First-principles data

| Formula | Symmetry | Functional | Average volume per atom [Å3/atom] |
|---|---|---|---|
| cubic TiCu2Ru | F-43m, No. 216 | LDA | 12.6 |